According to HSE, an N vacancy with added OH near the Si3N4/Si(001) interface (0.1 angstroms inside the silicon from interface 1) (remark: one site in one model; the passivant doesn't stay bonded at the defect) has a net spin moment (charge state +1) of 1 μB and a largest Hirshfeld spin of one atom, on Si (charge state +1) of 0.49 μB. At the r²SCAN-D4/SMD//B3LYP-D4 level, the aqueous cleavage of the Si-O bond of Si(SiH3)3-OH (a cluster model of silicon) by F⁻ (3 further explicit waters, etchant at 1 mol/L, associative path) (remark: this method missed its lab check; rough, as its top isn't a saddle) shows a log10 of the Eyring rate per bond in s⁻¹ (25 °C, 1 mol/L of etchant) of -1.0. At the harmonic transition-state theory on r²SCAN+rVV10//rev-vdW-DF2 level, the elementary step Mo(N(CH3)2)4* → Mo(CH3NCH2)(N(CH3)2)3* + H* on the O-covered Mo(321) surface (10.8 O atoms nm⁻²) (lateral cell area: 1.67 nm²) (remark: the same calculation in rev-vdW-DF2 missed its lab check on clean surfaces' barriers; the layer rearranges into a higher form than its reference, and a lower one may exist; may be too fast, as any rise to the separated fragments isn't counted) shows a log10 of the forward rate constant in s⁻¹ (200 °C) of 8.5, a log10 of the forward rate constant in s⁻¹ (300 °C) of 9.2, a log10 of the forward rate constant in s⁻¹ (400 °C) of 9.8 and a log10 of the reaction probability per collision from the gas (300 °C, if the layer doesn't block it) of 0.0. According to rev-vdW-DF2//r²SCAN+rVV10, SiMe3Cl adsorbed on GaN(0001), with three Cl for every four top Ga atoms (coverage 0.95 per nm², intact) (remark: not checked against measurements; the slab has an unscreened polarization field) has an adsorption energy (negative if bound) of -0.33 eV. At the ωB97M-V//ωB97X-D3(BJ) level, the gas-phase dissociative ionization e⁻ + GeMe3(dmp) → GeMe2(dmp) + CH3⁺ + 2 e⁻ (dmp: 3-dimethylaminopropyl) (remark: not checked against measurements) shows a thermochemical threshold energy at 0 K of 13.14 eV. According to r²SCAN with half a core hole, an O atom (neighbours Ga at 1.84 Å (which has 5 O), Ga at 1.98 Å (5 O), In at 2.07 Å (6 O)) in amorphous In-Ga oxide (In:Ga = 1:5) (defect-free, quenched sample 1, 1 eV broadening, energy scale calibrated to ZnO's measured peak) (remark: not checked against measurements; a learned potential made the glass) has a peak cross-section of the O K-edge absorption (1st of 3 peaks) of 1.05 Mb, a peak cross-section of the O K-edge absorption (2nd of 3 peaks) of 0.97 Mb and a peak cross-section of the O K-edge absorption (3rd of 3 peaks) of 0.95 Mb. According to harmonic transition-state theory on RPBE//rev-vdW-DF2, the transfer of one hydrogen atom from AlH(CH3)2* to the surface, leaving Al(CH3)2*, on CoAl(110) (Al/Co-terminated, 6.6 preadsorbed CO/nm²) (lateral cell area: 0.91 nm²) (remark: only an estimate, as no saddle converged) has a log10 of the forward rate constant in s⁻¹ (200 °C) of 10.1, a log10 of the forward rate constant in s⁻¹ (300 °C) of 10.5, a log10 of the forward rate constant in s⁻¹ (400 °C) of 10.8, a log10 of the backward rate constant in s⁻¹ (300 °C, per site at unit coverages) of 5.5 and a log10 of the reaction probability per collision from the gas (300 °C, if the layer doesn't block it) of -1.8. According to transition-state theory on HSE06-D3(BJ)//r²SCAN+rVV10 with a ωB97M-V cluster correction, the reaction SiF4(g) → SiF3* + F* (dissociative adsorption) at the two atoms of one dimer (bare Ge and bare Ge) on otherwise H-covered Ge(001)-2×1 (2.56 nm² cell) (remark: r2SCAN+rVV10 missed its lab check on barriers) has a log10 of the rate of crossing the barrier in s⁻¹ (from the gas at 1 Torr, per free site, 300 °C) of -1.7, a log10 of the rate of crossing the barrier in s⁻¹ (from the gas at 1 Torr, per free site, 400 °C) of -1.2, a log10 of the rate of crossing the barrier in s⁻¹ (from the gas at 1 Torr, per free site, 500 °C) of -0.7, a log10 of the rate constant of crossing the barrier in s⁻¹ (from the adsorbed state, 300 °C) of 5.9, a log10 of the rate constant of crossing the barrier in s⁻¹ (from the adsorbed state, 400 °C) of 6.7 and a log10 of the rate constant of crossing the barrier in s⁻¹ (from the adsorbed state, 500 °C) of 7.3. According to harmonic transition-state theory on RPBE//rev-vdW-DF2, the reaction Si3H8* + F* → SiH3SiH2SiH2* + HF* on Si-terminated hexagonal MoSi2(10-11) (remark: a bond is so stretched that an adsorbate may be little more than its pieces; the surface itself rearranges) has a log10 of the backward rate constant in s⁻¹ (300 °C, per site at unit coverages) of 1.5. At the harmonic transition-state theory on optB88-vdW//rev-vdW-DF2 level, the reaction RhCp(CO)2* + O* → Rh(cyclo[CCHCHCHCH])(CO)2* + OH* on Rh(100) (remark: the same calculation in rev-vdW-DF2 missed its lab check on barriers; an adsorbate's ring lies on the surface, and has nearly left its metal) shows a log10 of the forward rate constant in s⁻¹ (200 °C, per site at unit coverages) of 0.5, a log10 of the forward rate constant in s⁻¹ (300 °C, per site at unit coverages) of 2.6, a log10 of the forward rate constant in s⁻¹ (400 °C, per site at unit coverages) of 4.1 and a log10 of the backward rate constant in s⁻¹ (300 °C, per site at unit coverages) of -3.0. At the r²SCAN on HSE06 geometries level, a P–Y defect pair (P_Si–Y_Hf) in zircon-type HfSiO4 (charge -1, spin 1/2, about C1 symmetry, nucleus: O with 1 P at 1.68 Å and 2 Hf at 2.11 to 2.18 Å, 1.68 Å from the atom with the most spin) (remark: this charge is never the stable one) shows a quadrupole coupling eQVzz/h of ¹⁷O of -4.10 MHz and a net spin on the atom (in its Voronoi cell) of 0.162 electrons. At the harmonic transition-state theory on r²SCAN+rVV10//rev-vdW-DF2 level, the reaction Hf(N(CH3)2)3(Cp)* → Hf(N(CH3)2)3* + (Cp)* on Si-terminated HfSi(210) (axes b < c < a) (remark: the same calculation in rev-vdW-DF2 missed its lab check on barriers; DFT didn't follow the whole path) shows a log10 of the forward rate constant in s⁻¹ (200 °C) of 7.8, a log10 of the forward rate constant in s⁻¹ (300 °C) of 8.7, a log10 of the forward rate constant in s⁻¹ (400 °C) of 9.3, a log10 of the backward rate constant in s⁻¹ (300 °C, per site at unit coverages) of -5.0 and a log10 of the reaction probability per collision from the gas (300 °C) of 0.0. At the r²SCAN-D4/SMD//B3LYP-D4 level, the aqueous cleavage of the Ge-Ge bond of Ge(GeH3)2(OH)-GeH3 (a cluster model of germanium) by F⁻ with NH4⁺ (1 M pre-complexed etchant, +3 explicit H2O, direct reaction, no adduct formed) (remark: this method missed its lab check; no saddle was found, so a constrained structure stands in for it) shows a Gibbs energy of the first transition state relative to the separated reactants (Ge-F forms and Ge-Ge breaks, 25 °C) of 119.4 kJ/mol. At the optB86b-vdW level, a 5-layer stack of InSe in AbbA BccB CaaC BccB CaaC stacking (stacking notation starts at the bottom, capitals mark anions) (remark: not checked against measurements) shows a mean electrostatic potential at layer 2's atoms minus layer 1's (from the bottom) of 11.5 mV, a mean electrostatic potential at layer 3's atoms minus layer 2's (from the bottom) of -6.3 mV, a mean electrostatic potential at layer 4's atoms minus layer 3's (from the bottom) of 10.7 mV and a mean electrostatic potential at layer 5's atoms minus layer 4's (from the bottom) of -30.2 mV. According to r²SCAN+rVV10//rev-vdW-DF2, the decomposition of chemisorbed or physisorbed CHCHCC to surface-bound CCHCC and H on Al/Ru-terminated RuAl(110) (remark: the same calculation in rev-vdW-DF2 missed its lab check; the slab's lower magnetic state isn't used) has an activation barrier from the adsorbed reactant of 0.72 eV. According to HSE06 ΔSCF on r²SCAN+rVV10 geometries, an F atom (in a molecule with no bond to the surface; bonded to H; accepting 2 H bonds from O, donating an H bond to O) of intact adsorbed HF on amorphous InGaZnO4 with 6.9 OH groups/nm² (surface concentration Γ = 0.86 nm⁻²) (remark: its lab check passed, but had no case like this; one small patch, and a learned potential made the glass; the surface is metastable, as it has a lower form; at best metastable, as a reacted form is lower; a bond of the surface opens) has a core-level F 1s binding energy (from the vacuum level of the adsorbate-free surface, calibrated to one measured line) of 689.39 eV. At the rev-vdW-DF2 level, solid Fe(C6H6NO2)3 (C6H6NO2 has SMILES CC(=O)C(C#N)=C(C)[O-]) (crystalline molecular solid, P21/c symmetry, primitive-cell Z = 8) shows a density of 1.493 g/cm³ and a lattice constant along the unique axis of 12.829 Å. According to HSE, a Si–O defect pair (Si_Hf–O_i) in HfO2 (Pca21, orthorhombic) (charge -1, spin 1/2, about C1 symmetry, nucleus: O with 3 Hf at 2.03 to 2.14 Å, 4.55 Å from the atom with the most spin) (remark: this charge is never the stable one; the electron may be partly the host's own) has a principal ¹⁷O hyperfine value (smallest in size) of -1.36 MHz, a principal ¹⁷O hyperfine value (middle in size) of -1.40 MHz, a principal ¹⁷O hyperfine value (largest in size) of -10.5 MHz and a core-polarization part of the isotropic ¹⁷O hyperfine coupling of 2.37 MHz. At the rev-vdW-DF2 level, the band of the Si-O stretch of OH bonded to Hf and Si (mixed with the torsion of OH bonded to Si; 2 modes per cell) at the reacting site before the step Hf-O-H* + ZnEt2 → Hf-O-ZnEt* + C2H6 (earlier: HfCl4 binds at O-H and loses Cl as HCl, then H2O replaces the grafted group's Cl with OH, releasing HCl (three times)) on α-cristobalite SiO2(101) with 4.9 single silanols per nm² (1.6 nm² cell) (remark: such values missed their lab check in r2SCAN+rVV10) shows a harmonic wavenumber (intensity-weighted mean) of 821 cm-1. At the LAK on r²SCAN geometries level, an O atom (bonded to 1 Ga and 3 Zn; 3.44 Å from the defect) at interstitial H (charge +1; as a hydroxyl; nearest metals Zn at 2.3 Å, Zn at 2.4 Å, Zn at 2.8 Å, Zn at 2.9 Å and In at 2.9 Å) in amorphous In-Ga-Zn-O (In:Ga:Zn = 1:3:6) (remark: such values missed their lab check; a learned potential made the glass) shows a quadrupole coupling C_Q of ¹⁷O of -2.04 MHz. At the rev-vdW-DF2 level, the reaction Ir(C2H4)2(Cp)* → Ir(C2H4)(Cp)* + C2H4* on Ir(211) precovered with 5.5 H per nm² (lateral cell area: 1.82 nm²) (remark: this method missed its lab check on clean surfaces' barriers) shows an energy of the transition state relative to the gas-phase reactant of -2.72 eV. At the rev-vdW-DF2 level, a bilayer of GaSe-type GaInSe2 (Se-Ga-In-Se from the bottom) on SnSe2 in AbC BccB stacking (stacking notation starts at the bottom, capitals mark anions, common in-plane lattice imposed on the layers) (remark: not checked against measurements) shows an electrostatic potential step (vacuum above minus below) of -91.6 mV, an interlayer shear mode of rigid layers of 13.8 cm-1 and an interlayer breathing mode of rigid layers of 25.8 cm-1. According to r²SCAN, an O atom (bonded to 2 In and 1 Zn; to 2 In and 2 Zn without the defect; 2.03 Å from the defect) at interstitial H (charge +1; as a hydroxyl; nearest metals Zn at 2.2 Å, Zn at 2.4 Å, Zn at 2.4 Å, Zn at 2.5 Å and Zn at 3.2 Å) in amorphous In-Ga-Zn oxide (In:Ga:Zn = 2:1:3) (remark: such values missed their lab check; a learned potential made the glass; includes a lasting rearrangement of the glass) has a quadrupole coupling C_Q of ¹⁷O of 4.26 MHz and a field-gradient asymmetry η of 0.63. At the ωB97M-V/SMD//B3LYP-D4 with no outer waters level, [RuO2(C2O4)(H2O)] (solvent: water) (trigonal bipyramidal, triplet, ligand bound by 2 carboxyl O; ligand, in any protonation state: oxalate) shows a HOMO energy of -10.529 eV, a LUMO energy (may be a diffuse state) of -2.513 eV, a continuum solvation energy of -133.5 kJ/mol and a dipole moment of 13.57 D. According to optB88-vdW//rev-vdW-DF2, the surface step Al(CH3)2(C5H5)* → Al(CH3)(C5H5)* + CH3* on IrAl(110), Al/Ir-terminated (remark: the same calculation in rev-vdW-DF2 missed its lab check; an adsorbate's ring lies on the surface, and has nearly left its metal; close to its periodic image, so may depend on the cell's size) has an activation barrier from the adsorbed reactant of 0.38 eV. According to r²SCAN, a Pt–S defect pair (Pt_Si–S_Si) in diamond cubic Si (minimum-energy configuration at every charge state) has a relaxation volume (charge +1, Fermi level at the valence band top) of -3.8 Å³, a relaxation volume (charge +1, Fermi level at the conduction band bottom) of -6.6 Å³, a slope of the formation energy with tensile biaxial strain in the (001) plane (charge +1, Fermi level at the valence band top, minimum over orientations) of -18 meV/%, a slope of the formation energy with tensile biaxial strain in the (001) plane (charge +1, Fermi level at the valence band top, maximum over orientations) of 53 meV/%, a slope of the formation energy with tensile strain under uniaxial stress along [110] (charge +1, Fermi level at the valence band top, minimum over orientations) of -35 meV/% and a slope of the formation energy with tensile strain under uniaxial stress along [110] (charge +1, Fermi level at the valence band top, maximum over orientations) of 84 meV/%. At the HSE06 + one-dimensional multiphonon theory level, Tc on Sn's site in rutile SnO2 (P42/mnm) (net spin 2 μB at charge +1 and 3 μB at charge 0) (remark: other routes probably dominate; such values missed their lab check badly, and real capture can be far faster) shows a direct multiphonon capture cross-section at 300 K (electron capture at charge +1) of 8.3e-19 cm², a direct multiphonon capture cross-section at 150 K (electron capture at charge +1) of 1.4e-18 cm², a direct multiphonon capture cross-section at 450 K (electron capture at charge +1) of 6.7e-19 cm², a direct multiphonon capture coefficient at 300 K (electron capture at charge +1) of 2e-11 cm³/s and an activation energy of the capture cross-section near 300 K (electron capture at charge +1) of -0.01 eV. At the r²SCAN level, V_O with added F near the a-Al2O3/a-SiO2 interface (0.5 Å from interface 1 on the amorphous SiO2 side) (remark: one site in one model; a lower state of another sort isn't counted; includes a wider rearrangement of the stack; not checked against measurements) shows a binding energy (positive if bound) relative to a free F atom (Fermi level at the VBM of amorphous Al2O3) of 5.71 eV. At the r²SCAN level, a Ga atom (with a share of the trapped electrons; neighbours O at 1.87, 1.93 and 2.01 Å; nearest metal In at 2.56 Å; 3.28 Å from the defect) at interstitial H (charge -1; as a hydroxyl; nearest metals In at 2.4 Å, Ga at 2.5 Å, Ga at 2.7 Å, In at 2.8 Å and In at 2.8 Å) in amorphous In-Ga-Zn oxide (In:Ga:Zn = 1:4:1) (remark: such values missed their lab check; a learned potential made the glass; metals trap two of the electrons, and in HSE06 such forms are almost never as stable as charge +1; includes a lasting rearrangement of the glass) shows a quadrupole coupling C_Q of ⁷¹Ga of -30.5 MHz and a field-gradient asymmetry η of 0.11. According to rev-vdW-DF2//r²SCAN+rVV10, the reaction C2H5* + H* → C2H6(g) (recombinative desorption) at two top atoms that face each other across a trough (In-C2H5 and Sb-H) on otherwise clean (110)-oriented InSb surface (lateral cell area of 1.80 nm²) (remark: not checked against measurements) has a reaction energy (to the separated products) of -1.06 eV, a reaction energy (to the adsorbed products, before desorption) of -1.27 eV and a desorption energy of the gaseous product of 0.21 eV. At the optB88-vdW//rev-vdW-DF2 level, the reaction CH3C(CH3)NCHCH* → CH3CCH3* + CHCHN* on Al-terminated NiAl(100) (remark: the same calculation in rev-vdW-DF2 missed its lab check) shows an activation barrier from the adsorbed reactant of 0.75 eV. According to TASK on r²SCAN+rVV10 geometries, a shorted capacitor of tetragonal (P4mm) PbTiO3 (001) on SrO-ended SrRuO3(001) and under Au(001) (17 cation planes thick, ending in TiO2, cubic perovskite SrRuO3 and fcc Au strained to fit the film, abrupt single-domain model, polarized away from the top interface) (remark: not checked against measurements; the top electrode is strained by up to 5.7%; sensitive to the k-mesh; carriers spilled into the film in r2SCAN+rVV10, so barriers and fields reflect a pinned band edge, not the interface) has an out-of-plane electric field in the film (negative if it opposes the polarization) of -4.6 MV/cm.